First-principles data

Calculations on Sr$_2$Cu$_4$AlGe$_3$ (strontium copper aluminum germanide) [P-4m2, tetragonal] with GGA-PBEsol yield a N(E) within ~0.4 eV of E$_F$ of 0.414 states/eV per atom. Calculations on the neutral V$_\text{Ta}$ defect in TaWSi$_4$ (tantalum tungsten silicide) [C2/m, monoclinic] (36-atom supercell) with r²SCAN yield a N(E) within ~0.4 eV of E$_F$ of 0.279 states/eV per atom. Calculations on Ru substituting for Ir in TiIrPdCu [F-43m] (1 in 8) with GGA-PBEsol yield a N(E) within ~0.4 eV of E$_F$ of 0.358 states/eV per atom. Calculations on the neutral Te$_\text{Sn}$ defect (next to 5 Se and 1 Te) in ordered SnSe$_{1.5}$Te$_{0.5}$ [Pm, monoclinic] (24-atom supercell) with rVV10 (remark: doubtful: it relaxed to a cell whose proportions differ from the given one's by over 8%) yield a N(E) within ~0.4 eV of E$_F$ of 0.394 states/eV per atom. With vdW-DF-C09, we obtain for Sn$_2$Pb$_3$HgSe$_6$ (tin lead mercury selenide) [C2/m, monoclinic] a N(E) within ~0.4 eV of E$_F$ of 0.120 states/eV per atom. With LDA, we obtain for the neutral Au$_\text{Mg}$ defect in intermetallic Mg$_4$AuCu [I422, tetragonal] (48-atom supercell) a N(E) within ~0.4 eV of E$_F$ of 0.364 states/eV per atom. With optB88-vdW, we obtain for the Ta$_\text{Ca}$ defect in intermetallic CaCu$_2$Zn$_3$ [P6/mmm, hexagonal] (1 in every 6 substituted) a N(E) within ~0.4 eV of E$_F$ of 0.427 states/eV per atom. With optB88-vdW, we obtain for the Ge$_\text{Sn}$ defect (site 2 of 3) in intermetallic La$_2$Pt$_3$AgSn$_4$ [P-4m2, tetragonal] (1 in every 16 substituted) a N(E) within ~0.4 eV of E$_F$ of 0.453 states/eV per atom. Calculations on CoGe$_5$Pd$_2$Sb$_3$ [P1, triclinic] with BEEF-vdW yield a N(E) within ~0.4 eV of E$_F$ of 0.393 states/eV per atom. Calculations on a neutral H interstitial in MgAg2Cu [I-4m2] (36-atom cell) with HSE yield a N(E) within ~0.4 eV of E$_F$ of 0.230 states/eV per atom. Calculations on the Zn$_\text{Ag}$ defect in Fr$_2$AgF$_6$ (francium silver fluoride) [Fm-3m, cubic] (1 in every 4 substituted) with r²SCAN (remark: doubtful: a missing or small moment may come from starting with too little spin, or none) yield a N(E) within ~0.4 eV of E$_F$ of 0.572 states/eV per atom. With GGA-PBEsol, we obtain for Pt3Ni3Ge2Si4 [Pmm2] a N(E) within ~0.4 eV of E$_F$ of 0.298 states/eV per atom. With r2SCAN+SOC, we obtain for a neutral Zr-on-Ga antisite in Zr4IrGa [P4/mcc] (24-atom cell) a N(E) within ~0.4 eV of E$_F$ of 1.061 states/eV per atom. With AM05, we obtain for Ir substituting for V (12-fold site) in V3B2 [P4/mbm] (1 in 18) a N(E) within ~0.4 eV of E$_F$ of 0.442 states/eV per atom. Calculations on NpAu$_2$Ge$_2$ (neptunium gold germanide) [Fmmm, orthorhombic] with r2SCAN-L (remark: not the ground state) yield a N(E) within ~0.4 eV of E$_F$ of 0.404 states/eV per atom, a spin polarization ratio near the Fermi energy of 35.91 % and a largest on-site spin moment of 3.889 μ_B. Calculations on AmCO$_5$Rb [P6$_3$/mmc, hexagonal] with r²SCAN (remark: doubtful) yield a N(E) within ~0.4 eV of E$_F$ of 0.372 states/eV per atom and a spin polarization ratio near the Fermi energy of 100 %. Calculations on Y3Se2 [P-3m1] with rMS-RPBEl yield a N(E) within ~0.4 eV of E$_F$ of 0.696 states/eV per atom. With r2SCAN+D3(BJ), we obtain for a neutral S-on-Se antisite (site 2 of 7) in Ti2Pt2SSe7 [P3m1] (36-atom cell) a N(E) within ~0.4 eV of E$_F$ of 0.315 states/eV per atom. Calculations on the neutral Au$_\text{La}$ defect in La$_2$Pd$_3$AuSb$_4$ (lanthanum palladium gold antimonide) [P-4m2, tetragonal] (30-atom supercell) with r²SCAN yield a N(E) within ~0.4 eV of E$_F$ of 0.363 states/eV per atom. Calculations on intermetallic LaPt$_4$Zn$_6$ [P-6m2, hexagonal] with r2SCAN+SOC yield a N(E) within ~0.4 eV of E$_F$ of 0.343 states/eV per atom. With r2SCAN+SOC, we obtain for Hf5NbPd4Al6 [Amm2] a N(E) within ~0.4 eV of E$_F$ of 0.534 states/eV per atom. With SG4, we obtain for the Ag$_\text{Cu}$ defect (site 1 of 2) in intermetallic RhCu$_3$ [I4/mmm, tetragonal] (1 in every 24 substituted) a N(E) within ~0.4 eV of E$_F$ of 0.898 states/eV per atom. With WC, we obtain for intermetallic Pd$_6$AgBi [P4/mmm, tetragonal] a N(E) within ~0.4 eV of E$_F$ of 0.782 states/eV per atom. Calculations on the neutral V$_\text{Ni}$ defect (site 3 of 3) in intermetallic Fe$_4$Pt$_3$Ni$_5$ [Pm, monoclinic] (24-atom supercell) with HISS (remark: doubtful: the cells may be in different spin or electronic states, so their differences needn't come from the stated change) yield a N(E) within ~0.4 eV of E$_F$ of 0.228 states/eV per atom, a spin polarization ratio near the Fermi energy of -32.38 %, a M$_{tot}$ per cell of 37.03 μ_B and a largest on-site spin moment of 3.547 μ_B.